First-principles data

Y5AlSi5 (Cmcm) | r2SCAN | electrons per atom (filled shells, Y 4d): 2.2 | band centre from the Fermi level (filled shells, Y 4d): -2.10 eV | electrons per atom (filled shells, Al 3p): 2.2 | band centre from the Fermi level (filled shells, Al 3p): -3.39 eV | electrons per atom (filled shells, Si 3p): 3.0 | band centre from the Fermi level (filled shells, Si 3p): -3.02 eV
VAsTe4 (C2/m) | r2SCAN+rVV10 | magnetic moment: 0.23 μB per atom
KSrPTe4 (P21/m) | r2SCAN+rVV10 | volume: 36.2 Å³ per atom
Ca2GeTe3 (Immm) | r2SCAN+rVV10 | mean Bader charge (Ca): 1.46 e | mean Bader charge (Ge): 0.56 e | mean Bader charge (Te): -1.16 e
Sr3Al2TiO9 (P-3m1) | r2SCAN | reflectance (450 nm): 7 % | reflectance (550 nm): 4 % | reflectance (633 nm): 4 % | reflectance (650 nm): 3 %
B2SO6 (Ibam) | r2SCAN shifted to the HSE06 gap | refractive index at 589 nm (along a): 1.65 | refractive index at 589 nm (along b): 1.66 | refractive index at 589 nm (along c): 1.65
AuAlS2 (Ibam) | r2SCAN+rVV10 shifted to the HSE06 gap | refractive index at long wavelengths: 2.51 | electronic permittivity: 6.32 | refractive index at 589 nm: 2.72 | birefringence at long wavelengths: 0.306 | birefringence at 589 nm: 0.545 | onset of direct absorption at 1 per μm: 2.48 eV
FrP2IO8 (C2/m) | r2SCAN shifted to the HSE06 gap | onset of direct absorption at 1 per μm: 3.91 eV | calculated onset above band gap: 0.28 eV | onset of direct absorption at 10 per μm: 4.04 eV | direct absorption at 589 nm: 0.00 per μm | efficiency of an ideal solar cell 0.5 μm thick by direct absorption: 0.1 %